Simulation summary

Crystal  Space group  System  Theory  Remark  Result
tetragonal Ga<sub>5</sub>CoLu  P4/mmm, #123  -  LDA  -  mean atomic volume 15.5 Å^3/atom
tetragonal FeBa<sub>2</sub>TeO<sub>6</sub>  P4/mmm, #123  P4/mmm order with 33% unlike pairs  PBEsol  -  density ρ 6.749 g cm⁻³; average distance from each atom to its closest neighbor 2.178 Å
Mg3Hg3As2P  P-6  -  PBE+SOC  doubtful  near-Fermi-level density of states (DOS, window half-width ≈ 0.2 eV) 0.273 states/eV per atom
alpha-CoNaO<sub>2</sub>  -  +2% uniaxial strain along [1-100]  HSE06  -  theoretical E<sub>g</sub>^dir 4.230 eV